Calculated properties

compound	method	remark	reaction enthalpy at 298 K [kJ/mol]	Gibbs energy of reaction at 100 °C and 1 bar [kJ/mol]	Gibbs energy of reaction at 200 °C and 1 bar [kJ/mol]	Gibbs energy of reaction at 300 °C and 1 bar [kJ/mol]	Gibbs energy of reaction at 400 °C and 1 bar [kJ/mol]
gas-phase protolysis IrCp(CO)2 + N2H4 → Ir(NH2NH)(CO)2 + CpH	ωB97M-V//ωB97X-D3(BJ)	this method missed its lab check on transition metals' reaction enthalpies	94.3	90.4	89.1	87.7	86.2